First-principles data

compound; case; theory; remark; W 4f7/2 binding energy (referenced to the Fermi level, calibrated to one measured line) [eV]; EB(W 4f7/2) − EB(substrate W 4f7/2) [eV]
clean W(110) surface; "surface W atom (bonded to 10 W, and to Cl and Si of the adsorbate; 0.1 Å above the adsorbate-free surface's top heavy atom; one of 2 alike) beside the adsorbed product of the step SiCl4 → SiCl3* + Cl*, adsorbed at an areal density of 0.88/nm²"; PBEsol ΔSCF on r²SCAN+rVV10 geometries; "its lab check passed, but had no case like this; the product may have lower forms"; 31.32; -0.07